Simulation summary

r²SCAN ΔSCF on r²SCAN+rVV10 geometries predicts that a surface W atom (bonded to 10 W, and to I of the adsorbate; level with the adsorbate-free surface's top heavy atom; one of 10 alike) beside reacted SiI4 (split into Si (on W) and 4 × I (on W)) on clean W(110) (adsorbed at a surface density of 0.88 × 10¹⁴ per cm²) (remark: its lab check passed, but had no case like this; other products may be lower) has a core-level W 4f7/2 binding energy (from the Fermi level, calibrated to one measured line) of 31.17 eV, a core-level W 4f7/2 binding-energy shift (relative to the substrate's own line) of -0.22 eV, an initial-state part of the W 4f7/2 shift (relative to the substrate's own line) of -0.10 eV and a final-state (screening) part of the W 4f7/2 shift (relative to the substrate's own line) of -0.12 eV.